compound  system  method  remark  result
bare, unpassivated (-111) surface of the monoclinic polymorph of HfO2  Cl atom (in Cl2Si; bonded to Si) of the adsorbed product of the step SiCl3* → SiCl2* + Cl* (earlier: Si2Cl6 dissociates at its bond to SiCl3; SiCl3 = trichlorosilyl), areal coverage of 0.76 per square nanometer  r2SCAN ΔSCF on r2SCAN+rVV10 geometries  not checked against measurements; the product may have lower forms  Cl 2p3/2 BE shift (reference: Cl attached to Si in Si2Cl6 vapor) -1.15 eV; initial-state component of the Cl 2p3/2 binding energy shift with respect to Cl bound to Si in gaseous Si2Cl6 -0.32 eV; final-state contribution to the Cl 2p3/2 core-level shift relative to Cl bonded to Si in gas-phase Si2Cl6 -0.83 eV
amorphous In-Ga oxide (In:Ga = 1:5)  O atom (bonded to 3 Ga; 2.73 Å from the defect) at an O vacancy (charge +2; the missing O was bonded to 3 Ga; nearest metals Ga at 2.2 Å, Ga at 2.3 Å, Ga at 2.3 Å, Ga at 3.4 Å and In at 3.4 Å)  HSE06 on r2SCAN geometries  such values missed their lab check; a learned potential made the glass  ¹⁷O NMR quadrupolar coupling parameter C_Q 5.84 MHz